Calculated properties

r2SCAN gives Cs2RbI3Br6 (C2/m) a ΔH_mix relative to CsIBr2 (R-3m) and RbIBr2 (R-3m) of 0.380 meV atom⁻¹.